First-principles data

With PBEsol ΔSCF on r2SCAN+rVV10 geometries, we obtain for a surface Zr atom (bonded to 6 O, and to N of the adsorbate; 1.3 Å below the adsorbate-free surface's top heavy atom) beside intact adsorbed (3-aminopropyl)triethoxysilane on OH-terminated m-ZrO2(-111) (4.5 bridging OH nm⁻²) (surface concentration Γ = 0.75 nm⁻²) (remark: its lab check passed, but had no case like this; its calibration, in a metal, may not carry over; a bond of the surface opens; less sure for a transition metal in a compound) a core-level Zr 3d5/2 binding energy (from the vacuum level of the adsorbate-free surface, calibrated to one measured line) of 185.92 eV.